Computed values

| formula | space group | case | functional | remark | result |
|---|---|---|---|---|---|
| Rb2OsF6 | Fm-3m | - | r2SCAN+D3(BJ)-ATM | doubtful: the run may have ended in a false, metastable or unconverged electronic or spin state | density of states within about 0.4 eV of the Fermi energy 0.465 states/eV per atom |
| BiLa3Se2 | No. 164 | - | rev-vdW-DF2 | - | calculated band gap E_g 0.00 eV |
| In2Rh | No. 225 | - | r2SCAN+SOC | - | atomic volume 21.1 Å3/atom |
| AgLaMg2 | No. 216 | point defect Mg_La^{0}, 64-atom cell, from the pure elements | DFT (LDA) | doubtful: it includes the strain energy of another functional's geometry | defect formation enthalpy ΔH_f 1.41 eV |
| NiPt2Ta | No. 59 | point defect Nb_Ta, 1 in 8 | DFT-r2SCAN | - | density of states within about 0.4 eV of the Fermi energy 0.534 states/eV per atom |
| HgAg2GeS3Se(0 1 0) surface | No. 8 | 7.9 Å film | DFT-HSE06 | - | calculated band gap E_g 2.49 eV |
| Ga6Pt4Ca | No. 187 | - | DFT-PBEsol | - | density of states within about 0.4 eV of the Fermi energy 0.371 states/eV per atom |
| Mg4Hg2SSe5 | No. 8 | - | PET-OMAD-S (machine-learned potential) | - | K_0 48 GPa |
| chalcopyrite MgSiP2 | I-42d | Ru substituting for Mg, 1 in 10 | PBEsol+SOC | - | total spin moment per cell 1.992 Bohr magnetons; largest atomic spin magnetic moment 0.900 Bohr magnetons; largest single-atom μ_orb (magnitude) 0.021 Bohr magnetons |
| Pt3ZrCa2Ge4 | No. 115 | - | optB88-vdW | - | density of states within about 0.4 eV of the Fermi energy 0.457 states/eV per atom |
| HfCuKS3 | No. 63 | point defect Nb_Hf, 1 in 6 | EV93 | - | total spin moment per cell 0.999 Bohr magnetons; largest atomic spin magnetic moment 0.721 Bohr magnetons |
| SrHN(1 0 0) surface | No. 63 | 12.9 Å film | DFT (LDA) | doubtful: it includes the strain energy of another functional's geometry | surface energy per unit area 0.57 J m⁻² |
| Cu2ZnI4 | I-42m | (101) surface, 5.3 Å film | DFT-PBEsol | - | surface energy per unit area 0.13 J m⁻² |
| Ga7PAs6 | No. 160 | point defect Ga_As^{0} (site 6 of 6), 42-atom cell, from the pure elements | DFT-r2SCAN | doubtful | defect formation enthalpy ΔH_f 2.32 eV |
| AgBO2 | C2/c | (001) surface, 9.5 Å film | HSE12 | - | calculated band gap E_g 4.03 eV |
| ZnAlMn2 | No. 123 | - | DFT-PBEsol | - | magnetization M 1.26 μB/atom |
| Zr2Ni12Si7 | P-3 | Sb substituting for Si (6-fold site), 1 in 14 | DFT-HSE06 | - | density of states within about 0.4 eV of the Fermi energy 0.359 states/eV per atom |
| Al2Ga6P5Sb3 | No. 160 | point defect P_Al^{0} (site 2 of 2), 48-atom cell, from the pure elements | TM | doubtful: it includes the strain energy of another functional's geometry | defect formation enthalpy ΔH_f 1.64 eV |
| Mo3VSe7Te | Cm | I substituting for Se (site 3 of 5), 1 in 28 | r2SCAN+SOC | doubtful: it includes the strain energy of another functional's geometry | substitution energy 0.63 eV |
| MgVGaO4 | Imma | Mn substituting for V, 1 in 4 | DFT-r2SCAN | - | lattice parameter a 5.922 angstrom; b 5.870 angstrom; c 8.282 angstrom; mean distance between the dopant and its 6 nearest neighbours 2.038 angstrom; volumetric strain based on volume per atom 0.542 % |
| RhRu5(10-10) surface | No. 155 | 4.0 Å film | DFT-PBEsol | - | calculated band gap E_g 0.00 eV |
| pinchite (Hg5O4Cl2) | - | point defect V_Hg^{0} (site 3 of 3), 44-atom cell | DFT-HSE06 | - | calculated largest energy gap near the Fermi level 0.805 eV; calculated energy gap between occupied and unoccupied states 0.397 eV; total spin moment per cell 2 Bohr magnetons; largest atomic spin magnetic moment 0.582 Bohr magnetons |
| low quartz (SiO2) | - | point defect Na_Si, 11.1% Na | r2SCAN+D3(BJ)-ATM | doubtful: the cells may differ in a second way, such as a distortion that only some of them made, so their differences needn't come from the stated change | total spin moment per cell 1 Bohr magnetons; largest atomic spin magnetic moment 0.405 Bohr magnetons |
| MgRh4Zn3 | R-3m | (11-20) surface, 10.6 Å film | r2SCAN+rVV10 | - | calculated band gap E_g 0.00 eV |
| GaIn6N7 | No. 119 | - | r2SCAN+rVV10 | - | calculated energy gap between occupied and unoccupied states 0.021 eV |
| PtSn2S6 | - | point defect Sn_S^{0} (next to 3 Sn) in a sheet, 27-atom cell, from the pure elements | DFT-HSE06 | - | defect formation enthalpy ΔH_f 2.96 eV |
| double perovskite TaYSr2O6(0 1 0) surface | - | 5.9 Å film | DFT (LDA) | - | ionization potential (IP) 4.86 eV |
| RuCrTa6 | No. 139 | point defect Fe_Ru, 1 in 4 | mBEEF | doubtful: it includes the strain energy of another functional's geometry | substitution energy 1.19 eV |
| InCu3Au2(10-10) surface | No. 189 | 12.7 Å film | DFT-HSE06 | - | calculated band gap E_g 0.00 eV |
| Pt2GeBi(0 1 0) surface | No. 57 | 10.9 Å film | DFT-HSE06 | doubtful: it includes the strain energy of another functional's geometry | surface energy per unit area 0.74 J m⁻² |
| MgY2Sn9 | P4/mmm | Ti substituting for Y, 1 in 4 | DFT-r2SCAN | - | lattice parameter a 4.648 angstrom; c 14.10 angstrom; mean distance between the dopant and its 12 nearest neighbours 3.294 angstrom; volumetric strain based on volume per atom -1.472 % |
| In3AuPd4 | No. 123 | - | r2SCAN+SOC | - | density of states within about 0.4 eV of the Fermi energy 0.353 states/eV per atom |